DFT results

crystal  space group  case  theory  average volume per atom [Å3/atom]
monoclinic Cs₂Ga₂As₂O  C2/m, no. 12  -  GGA-PBEsol  25.8
tetragonal Li₂RbPS₄  I-42m, no. 121  -  r2SCAN+D4  22.2
monoclinic VAl  P2₁/m, no. 11  -  r2SCAN+rVV10+SOC  14.0
Ti3Mo2  R-3m  +1% biaxial strain in the (0001) plane  EAM (force field)  17.0